DFT results

| crystal | space group | system | functional | remark | substitution energy E_sub [eV] |
|---|---|---|---|---|---|
| Ni₅GaSe₈ | I4̄m2, #119 | N_Se (next to 1 Ga and 3 Ni), on 1 of 16 sublattice sites | PET-OMAD-S (machine-learned potential) | - | 1.85 |
| ZrPt₃Se₅Te₃ | P3m1, #156 | S_Se (site 5 of 5), on 1 of 15 sublattice sites | HSE | doubtful: it includes the strain energy of another functional's geometry | -0.25 |
| TiMo2Se6 | P3m1 | As substituting for Se (site 6 of 6), 1 in 24 | r2SCAN+rVV10 | - | 1.48 |
| Mg5Cd3S8 | P-4 | Au substituting for Cd (site 1 of 2), 1 in 6 | DFT-LDA | doubtful: it includes the strain energy of another functional's geometry | 2.46 |
| Ba₆IrPt₂ | R3̄, #148 | Ca_Ba, on 1 of 24 sublattice sites | r²SCAN | - | 0.08 |
| YB₆ | Pm3̄m, #221 | Sb_Y, on 1 of 8 sublattice sites | optB86b-vdW | doubtful: it includes the strain energy of another functional's geometry | 6.52 |
| CaNi₃Al₂ | P6/mmm, #191 | Zr_Ca, on 1 of 6 sublattice sites | HSE | - | 0.12 |
| Ta₂CrS₅Se | Cm, #8 | Bi_Se, on 1 of 4 sublattice sites | rVV10 | doubtful: the cell isn't fully relaxed | 1.56 |